SrCaPd2Si2 (P4mm) was studied in PET-OMat-S (machine-learned potential), where its modulus of rigidity (Hill average) equals 24.42 GPa, its Young's modulus E in the Hill approximation equals 63.04 GPa, its elastic stiffness c11 equals 95.32 GPa, its elastic stiffness c12 equals 22.94 GPa, its elastic stiffness c13 equals 40.96 GPa and its elastic stiffness c33 equals 57.20 GPa.
Within PET-OMAD-S (machine-learned potential), Zr₂NbC₂N (#164) is found to have a modulus of rigidity (Hill average) of 153.5 GPa, a Young's modulus E in the Hill approximation of 380.1 GPa, an elastic stiffness c11 of 430.0 GPa, an elastic stiffness c12 of 135.4 GPa, an elastic stiffness c13 of 156.8 GPa and an elastic stiffness c33 of 415.7 GPa.
Within PET-OMat-S (machine-learned potential), LiNbRhTl (F-43m) is found to have a modulus of rigidity (Hill average) of 51.75 GPa, a Young's modulus E in the Hill approximation of 137.0 GPa, an elastic stiffness c11 of 172.2 GPa, an elastic stiffness c12 of 108.0 GPa, an elastic stiffness c44 of 71.27 GPa and a VRH Poisson's ratio of 0.324.
Mg2SiTe4 (I-42m) was studied in GGA-PBEsol, where its modulus of rigidity (Hill average) equals 8.49 GPa, its Young's modulus E in the Hill approximation equals 22.67 GPa, its elastic stiffness c11 equals 37.12 GPa, its elastic stiffness c12 equals 13.30 GPa and its elastic stiffness c13 equals 20.61 GPa.
Ti₂TaMo₃ (#65) was studied in EAM (force field), where its modulus of rigidity (Hill average) equals 86.07 GPa, its Young's modulus E in the Hill approximation equals 224.9 GPa, its VRH Poisson's ratio equals 0.306, its aggregate compressional wave velocity V_P equals 5.698 km/s, its polycrystalline shear wave velocity equals 3.011 km/s and its Debye temperature from elastic constants equals 394.0 K.
WPt2Cu (P4/mmm) was studied in SevenNet-l3i5 (machine-learned potential) (remark: doubtful: it relaxed to a cell whose proportions differ from the given one's by over 8%), where its modulus of rigidity (Hill average) equals 84.21 GPa, its Young's modulus E in the Hill approximation equals 223.9 GPa, its elastic stiffness c11 equals 428.8 GPa, its elastic stiffness c12 equals 127.5 GPa, its elastic stiffness c13 equals 143.2 GPa and its elastic stiffness c33 equals 304.6 GPa.
Ti₂Ir₂Rh₃Pt (#69) was studied in PET-MAD-S 1.6 (machine-learned potential), where its modulus of rigidity (Hill average) equals 145.6 GPa, its Young's modulus E in the Hill approximation equals 362.5 GPa, its max. Γ phonon freq. (computed cell) equals 249.1 1/cm, its formation energy referenced to the P4/mmm phases of TiIrPt₂ and TiIrRh₂ equals -17.41 meV/atom, its VRH Poisson's ratio equals 0.245 and its aggregate compressional wave velocity V_P equals 5.483 km/s.
Within SevenNet-l3i5 (machine-learned potential), Hg₃Al₃Sb₃SO₂ (#8) is found to have a modulus of rigidity (Hill average) of 12.53 GPa, a Young's modulus E in the Hill approximation of 34.00 GPa, a VRH Poisson's ratio of 0.357, an aggregate compressional wave velocity V_P of 3.157 km/s, a polycrystalline shear wave velocity of 1.490 km/s and a Debye temperature from elastic constants of 165.9 K.
CdPb3S3Se (R3m) was studied in PET-MAD-S 1.6 (machine-learned potential), where its modulus of rigidity (Hill average) equals 21.65 GPa, its Young's modulus E in the Hill approximation equals 57.79 GPa, its elastic stiffness c11 equals 80.01 GPa, its elastic stiffness c12 equals 47.64 GPa, its elastic stiffness c13 equals 45.84 GPa and its elastic stiffness c33 equals 86.42 GPa.
Within SevenNet-l3i5 (machine-learned potential), LuRu₂B₂ (#139) (remark: doubtful: this method may have relaxed the cell to another structure than the given one) is found to have a modulus of rigidity (Hill average) of 80.30 GPa, a Young's modulus E in the Hill approximation of 211.7 GPa, an elastic stiffness c11 of 265.2 GPa, an elastic stiffness c12 of 175.7 GPa, an elastic stiffness c13 of 139.2 GPa and an elastic stiffness c33 of 309.7 GPa.
Within PET-OMAD-S (machine-learned potential), Ta₄Pd (#69) is found to have a modulus of rigidity (Hill average) of 49.03 GPa, a Young's modulus E in the Hill approximation of 135.5 GPa, a VRH Poisson's ratio of 0.382, an aggregate compressional wave velocity V_P of 3.974 km/s, a polycrystalline shear wave velocity of 1.738 km/s and a Debye temperature from elastic constants of 227.3 K.
YAuSTe (#166) was studied in rVV10, where its modulus of rigidity (Hill average) equals 8.26 GPa, its Young's modulus E in the Hill approximation equals 23.35 GPa, its elastic stiffness c11 equals 79.20 GPa, its elastic stiffness c12 equals 63.40 GPa, its elastic stiffness c13 equals 24.72 GPa and its elastic stiffness c33 equals 51.08 GPa.
Within GGA-PBEsol, NaBaLaCl₆ (#143) is found to have a modulus of rigidity (Hill average) of 17.16 GPa, a Young's modulus E in the Hill approximation of 44.50 GPa, an elastic stiffness c11 of 54.74 GPa, an elastic stiffness c12 of 24.05 GPa and an elastic stiffness c13 of 28.43 GPa.
Within PET-MAD-S 1.6 (machine-learned potential), La₂Ir₂GeSi (#99) is found to have a modulus of rigidity (Hill average) of 43.33 GPa, a Young's modulus E in the Hill approximation of 102.8 GPa, an elastic stiffness c11 of 181.2 GPa, an elastic stiffness c12 of 57.17 GPa, an elastic stiffness c13 of 27.87 GPa and an elastic stiffness c33 of 41.28 GPa.
In₂GaAlAs₄ (#115) was studied in GGA-PBEsol, where its modulus of rigidity (Hill average) equals 32.58 GPa, its Young's modulus E in the Hill approximation equals 83.35 GPa, its elastic stiffness c11 equals 113.3 GPa, its elastic stiffness c12 equals 27.75 GPa and its elastic stiffness c13 equals 48.52 GPa.
WGeSi (#22) was studied in SevenNet-l3i5 (machine-learned potential) (remark: doubtful: it relaxed to a cell whose proportions differ from the given one's by over 8%), where its modulus of rigidity (Hill average) equals 76.24 GPa, its Young's modulus E in the Hill approximation equals 202.0 GPa, its VRH Poisson's ratio equals 0.325, its aggregate compressional wave velocity V_P equals 5.248 km/s, its polycrystalline shear wave velocity equals 2.673 km/s and its Debye temperature from elastic constants equals 363.5 K.